First-principles data

Crystal; Theory; Remark; d22 (SHG) [pm/V]
monoclinic SrAl2O4; DFT-r2SCAN; signs depend on the cell's orientation; 0.05